Computed values

AgFe(CO3)2 (R-3, rhombohedral)
functional: r²SCAN+U
hole mass (in the ab plane): 6.0 m_e
hole mass (along c): 6.1 m_e